Calculated properties

Ni6MnFe5 in Cm; GGA-PBEsol; average distance from Fe to its 12 nearest neighbors 2.490 Å; average distance from Mn to its 12 nearest neighbors 2.496 Å
FeCo4Ir7 in P2/m; r²SCAN; average distance from Fe to its 12 nearest neighbors 2.627 Å; average distance from Co to its 12 nearest neighbors 2.626 Å